Formula  Case  Method  Remark  Bader charge on the reacting O atom in the transition state [e]  Bader charge on the reacting Ru atom in the transition state [e]
amorphous SiO2 with 4.1 OH per nm², carrying the product of O-H* + Ru(dmpd)2 → O-Ru(dmpd)* + Hdmpd  reaction Ru(dmpd)* + H2 → RuH(dmpd)* + H* (with that H on an atom that held the fragment), 1.45 nm² surface unit cell  r2SCAN+rVV10  one patch of a glass that a learned potential made; the precursor's own reaction is doubtful; the slab has a lower form  -1.46  0.81